Calculated properties

Calculations on In2Ir4BaGe4 in I-42m, tetragonal with r2SCAN yield a main component Vzz of the EFG tensor at Ba of 0.61 ×10²¹ V/m², an asymmetry parameter of the electric field gradient at Ba of 0.00, a Ba quadrupolar coupling constant CQ (absolute value) of 3.48 MHz, a highest NQR transition frequency for Ba of 1.74 MHz, a main component Vzz of the EFG tensor at In of -22.3 ×10²¹ V/m² and an asymmetry parameter of the electric field gradient at In of 0.49. Calculations on TiCu2Tl2S4 in P42/mcm, tetragonal with r2SCAN yield a main component Vzz of the EFG tensor at Ti of 1.63 ×10²¹ V/m², an asymmetry parameter of the electric field gradient at Ti of 0.00, a Ti quadrupolar coupling constant CQ (absolute value) of 9.72 MHz, a highest NQR transition frequency for Ti of 2.08 MHz, a main component Vzz of the EFG tensor at S of 5.10 ×10²¹ V/m² and an asymmetry parameter of the electric field gradient at S of 0.60. With r2SCAN+rVV10, we obtain for MnBiNaSe3 in P21/m, monoclinic a main component Vzz of the EFG tensor at Na of 0.35 ×10²¹ V/m², an asymmetry parameter of the electric field gradient at Na of 0.13, a Na quadrupolar coupling constant CQ (absolute value) of 0.888 MHz, a highest NQR transition frequency for Na of 0.445 MHz, a main component Vzz of the EFG tensor at Bi of -14.6 ×10²¹ V/m² and an asymmetry parameter of the electric field gradient at Bi of 0.26. Calculations on CaTiSbP3O12 in R3c, rhombohedral with r2SCAN yield a main component Vzz of the EFG tensor at P of -3.02 ×10²¹ V/m² and an asymmetry parameter of the electric field gradient at P of 0.74. With r2SCAN, we obtain for GaPt6Mn in P4/mmm, tetragonal a main component Vzz of the EFG tensor at Mn of -0.10 ×10²¹ V/m², an asymmetry parameter of the electric field gradient at Mn of 0.00, a Mn quadrupolar coupling constant CQ (absolute value) of 0.836 MHz, a highest NQR transition frequency for Mn of 0.251 MHz, a main component Vzz of the EFG tensor at Ga of -0.26 ×10²¹ V/m² and an asymmetry parameter of the electric field gradient at Ga of 0.00. Calculations on Ga4Ni3Co in I4/mmm, tetragonal with r2SCAN yield a main component Vzz of the EFG tensor at Ga of 0.76 ×10²¹ V/m², an asymmetry parameter of the electric field gradient at Ga of 0.95, a Ga quadrupolar coupling constant CQ (absolute value) of 3.16 MHz and a highest NQR transition frequency for Ga of 1.80 MHz. With r2SCAN, we obtain for BaAu6Si2 in P4/mmm a main component Vzz of the EFG tensor at Ba of -2.52 ×10²¹ V/m², an asymmetry parameter of the electric field gradient at Ba of 0.00, a Ba quadrupolar coupling constant CQ (absolute value) of 14.4 MHz, a highest NQR transition frequency for Ba of 7.20 MHz, a main component Vzz of the EFG tensor at Si of 2.12 ×10²¹ V/m² and an asymmetry parameter of the electric field gradient at Si of 0.00. With r2SCAN+rVV10, we obtain for Sr5Sb2O2 in Ima2, orthorhombic a main component Vzz of the EFG tensor at Sb of -4.95 ×10²¹ V/m², an asymmetry parameter of the electric field gradient at Sb of 0.29, a Sb quadrupolar coupling constant CQ (absolute value) of 65.0 MHz and a highest NQR transition frequency for Sb of 19.2 MHz. With r2SCAN, we obtain for Mn2WTi in P4/mmm, tetragonal a main component Vzz of the EFG tensor at Mn of -0.02 ×10²¹ V/m². Calculations on SrPtAs2 in P2/m with r2SCAN yield a main component Vzz of the EFG tensor at Sr of 1.26 ×10²¹ V/m², an asymmetry parameter of the electric field gradient at Sr of 0.38, a Sr quadrupolar coupling constant CQ (absolute value) of 9.30 MHz, a highest NQR transition frequency for Sr of 1.53 MHz, a main component Vzz of the EFG tensor at As of 18.2 ×10²¹ V/m² and an asymmetry parameter of the electric field gradient at As of 0.19. With r2SCAN, we obtain for Pd8ZnAl2 in C2/m a main component Vzz of the EFG tensor at Zn of -2.88 ×10²¹ V/m², an asymmetry parameter of the electric field gradient at Zn of 0.28, a Zn quadrupolar coupling constant CQ (absolute value) of 8.48 MHz, a highest NQR transition frequency for Zn of 2.51 MHz, a main component Vzz of the EFG tensor at Al of -1.09 ×10²¹ V/m² and an asymmetry parameter of the electric field gradient at Al of 0.48. With r2SCAN, we obtain for Sn3InIr4La2 in P-4m2, tetragonal a main component Vzz of the EFG tensor at La of 5.84 ×10²¹ V/m², an asymmetry parameter of the electric field gradient at La of 0.02, a La quadrupolar coupling constant CQ (absolute value) of 29.1 MHz, a highest NQR transition frequency for La of 6.24 MHz, a main component Vzz of the EFG tensor at In of -4.24 ×10²¹ V/m² and an asymmetry parameter of the electric field gradient at In of 0.00. Calculations on Ru5La2Si4 in Fmmm, orthorhombic with r2SCAN yield a main component Vzz of the EFG tensor at La of 20.1 ×10²¹ V/m², an asymmetry parameter of the electric field gradient at La of 0.56, a La quadrupolar coupling constant CQ (absolute value) of 100 MHz, a highest NQR transition frequency for La of 20.8 MHz, a main component Vzz of the EFG tensor at Si of 3.88 ×10²¹ V/m² and an asymmetry parameter of the electric field gradient at Si of 0.71. With r2SCAN+rVV10, we obtain for SnSi2Te6 in C2/c, monoclinic a main component Vzz of the EFG tensor at Sn of -7.35 ×10²¹ V/m², an asymmetry parameter of the electric field gradient at Sn of 0.18, a main component Vzz of the EFG tensor at Si of 0.53 ×10²¹ V/m² and an asymmetry parameter of the electric field gradient at Si of 0.68. Calculations on Cu5Rh3 in R-3m, rhombohedral with r2SCAN yield a main component Vzz of the EFG tensor at Rh of 4.30 ×10²¹ V/m² and an asymmetry parameter of the electric field gradient at Rh of 0.53. Calculations on Co(H2SeO3)2Cl2·2H2O in P21/c, monoclinic with r2SCAN+U+rVV10 yield a main component Vzz of the EFG tensor at Co of -11.3 ×10²¹ V/m², an asymmetry parameter of the electric field gradient at Co of 0.60, a Co quadrupolar coupling constant CQ (absolute value) of 115 MHz, a highest NQR transition frequency for Co of 23.7 MHz, a main component Vzz of the EFG tensor at Se of -35.5 ×10²¹ V/m² and an asymmetry parameter of the electric field gradient at Se of 0.24.